HSE06@PBE gives an isolated sheet of rhombohedral BiSbSeTe2 (space group R3m) (1L) a calculated band gap of 1.12 eV.